Zr3NiO (space group Cmcm), +1% uniaxial strain along [100] by PBEsol+DMFT -> largest long-lived d-shell local moment in the paramagnetic state 0.058 μ_B, max. instantaneous d moment 1.059 μ_B, QP mass enhancement 1.056
ZrTiPt10 (space group C2/m) by PBEsol+DMFT -> largest long-lived d-shell local moment in the paramagnetic state 0.063 μ_B, max. instantaneous d moment 1.541 μ_B, QP mass enhancement 1.009
A15 Mo3Ge by PBEsol+DMFT -> largest long-lived d-shell local moment in the paramagnetic state 0.064 μ_B, max. instantaneous d moment 1.743 μ_B, QP mass enhancement 1.098
Fe3As (space group Pm-3n, no. 223) by PBEsol+DMFT -> largest long-lived d-shell local moment in the paramagnetic state 1.606 μ_B, max. instantaneous d moment 2.245 μ_B, QP mass enhancement 3.731
MnPd2 (space group Pnma, no. 62) by PBEsol+DMFT -> largest long-lived d-shell local moment in the paramagnetic state 4.006 μ_B, max. instantaneous d moment 4.093 μ_B
Fe8Pt6CoPd (space group P-1, no. 2), external pressure of 20 GPa by PBEsol+DMFT -> largest long-lived d-shell local moment in the paramagnetic state 2.457 μ_B, max. instantaneous d moment 2.731 μ_B
C10H24N2NiO6 (space group C2, no. 5), external pressure of 2 GPa by PBEsol+DMFT -> largest long-lived d-shell local moment in the paramagnetic state 1.850 μ_B, max. instantaneous d moment 1.891 μ_B
CoCu5Pd3 (space group Imm2, no. 44), external pressure of 20 GPa by PBEsol+DMFT -> largest long-lived d-shell local moment in the paramagnetic state 1.646 μ_B, max. instantaneous d moment 1.841 μ_B
PtCo4Al5 (space group P4/m, no. 83) by PBEsol+DMFT -> largest long-lived d-shell local moment in the paramagnetic state 0.291 μ_B, max. instantaneous d moment 1.332 μ_B, QP mass enhancement 1.579
W5Mn3 (space group I4/mmm, no. 139), cell parameters taken from Fe5Mn3 by PBEsol+DMFT -> largest long-lived d-shell local moment in the paramagnetic state 0.237 μ_B, max. instantaneous d moment 1.793 μ_B, QP mass enhancement 1.189
Sc3HfCo4 (space group Pmmm), +1.5% biaxial strain in the (001) plane, other dimensions held by PBEsol+DMFT -> largest long-lived d-shell local moment in the paramagnetic state 0.292 μ_B, max. instantaneous d moment 1.437 μ_B, QP mass enhancement 1.549
Ta2Hf3CrN6 (space group C2/m, no. 12), cell parameters taken from Ta2W3CrN6 by PBEsol+DMFT -> largest long-lived d-shell local moment in the paramagnetic state 0.229 μ_B, max. instantaneous d moment 1.692 μ_B, QP mass enhancement 1.111
CrPd2 (space group P2_1/m, no. 11), under biaxial strain of +2.4% in the (001) plane, other dimensions fixed by PBEsol+DMFT -> largest long-lived d-shell local moment in the paramagnetic state 4.204 μ_B, max. instantaneous d moment 4.314 μ_B
IrCo3CuAl3 (space group P4mm, no. 99) by PBEsol+DMFT -> largest long-lived d-shell local moment in the paramagnetic state 1.308 μ_B, max. instantaneous d moment 1.742 μ_B, QP mass enhancement 3.152
Ti2SnN (space group P6_3/mmc, no. 194), biaxially strained by -1% in the (0001) plane by PBEsol+DMFT -> largest long-lived d-shell local moment in the paramagnetic state 0.150 μ_B, max. instantaneous d moment 1.576 μ_B, QP mass enhancement 1.226
Cs2NiF4 (space group I4/mmm, no. 139) by PBEsol+DMFT -> largest long-lived d-shell local moment in the paramagnetic state 1.938 μ_B, max. instantaneous d moment 1.954 μ_B
IrCo4 (space group C2/m, no. 12), -1.6% [100] uniaxial strain by PBEsol+DMFT -> largest long-lived d-shell local moment in the paramagnetic state 0.606 μ_B, max. instantaneous d moment 1.579 μ_B, QP mass enhancement 1.857
Pd3RhNi (space group Cm, no. 8) by PBEsol+DMFT -> largest long-lived d-shell local moment in the paramagnetic state 0.502 μ_B, max. instantaneous d moment 1.291 μ_B, QP mass enhancement 1.650
FeAu (space group R-3m) by PBEsol+DMFT -> largest long-lived d-shell local moment in the paramagnetic state 2.743 μ_B, max. instantaneous d moment 2.858 μ_B
PdAu4Ag3 (space group I4/mmm, no. 139), biaxially strained by +1.2% in the (001) plane by PBEsol+DMFT -> largest long-lived d-shell local moment in the paramagnetic state 0.008 μ_B, max. instantaneous d moment 0.590 μ_B, QP mass enhancement 1.006
VGe2 (space group P6_222, no. 180), biaxially strained by +3.6% in the (11-20) plane by PBEsol+DMFT -> largest long-lived d-shell local moment in the paramagnetic state 0.419 μ_B, max. instantaneous d moment 1.965 μ_B, QP mass enhancement 1.363
TiSnS2Se2 (space group Cm, no. 8), -2.4% [010] uniaxial strain by PBEsol+DMFT -> largest long-lived d-shell local moment in the paramagnetic state 0.033 μ_B, max. instantaneous d moment 1.449 μ_B, QP mass enhancement 1.034
TiAlTa2O8 (space group I-4) by PBEsol+DMFT -> largest long-lived d-shell local moment in the paramagnetic state 0.941 μ_B, max. instantaneous d moment 1.358 μ_B
Ca2MnBiO6 (space group C2/m, no. 12), -2.4% strain along the [010] axis, no transverse cell relaxation by PBEsol+DMFT -> largest long-lived d-shell local moment in the paramagnetic state 3.129 μ_B, max. instantaneous d moment 3.329 μ_B
Mn3Co3Ni (space group I4mm, no. 107) by PBEsol+DMFT (remark: not the ground state) -> largest long-lived d-shell local moment in the paramagnetic state 0.979 μ_B, max. instantaneous d moment 2.262 μ_B, QP mass enhancement 1.819
CuCo2Sn2 (space group Pmma) by PBEsol+DMFT -> largest long-lived d-shell local moment in the paramagnetic state 0.274 μ_B, max. instantaneous d moment 1.377 μ_B, QP mass enhancement 1.465
NaCu2VS4 (space group P-42m, no. 111), +2.4% strain along the [110] axis, no transverse cell relaxation by PBEsol+DMFT -> largest long-lived d-shell local moment in the paramagnetic state 0.010 μ_B, max. instantaneous d moment 1.697 μ_B
D019 Fe3Ga (space group P6_3/mmc, no. 194), biaxially strained by +1.5% in the (0001) plane by PBEsol+DMFT -> largest long-lived d-shell local moment in the paramagnetic state 1.534 μ_B, max. instantaneous d moment 2.220 μ_B, QP mass enhancement 3.967
MnFePtNi5 (space group Amm2, no. 38), +2% [100] uniaxial strain by PBEsol+DMFT -> largest long-lived d-shell local moment in the paramagnetic state 3.536 μ_B, max. instantaneous d moment 3.699 μ_B
layered perovskite Sr2RuO4 (space group I4/mmm), at 5 GPa by PBEsol+DMFT -> largest long-lived d-shell local moment in the paramagnetic state 0.761 μ_B, max. instantaneous d moment 1.706 μ_B, QP mass enhancement 1.824
D019 MoCo3, -1% [1-100] uniaxial strain by PBEsol+DMFT -> largest long-lived d-shell local moment in the paramagnetic state 0.244 μ_B, max. instantaneous d moment 1.763 μ_B, QP mass enhancement 1.527
VWMoSe6 (space group P3m1, no. 156), cell parameters taken from NbWMoSe6 by PBEsol+DMFT -> largest long-lived d-shell local moment in the paramagnetic state 0.611 μ_B, max. instantaneous d moment 1.876 μ_B, QP mass enhancement 1.601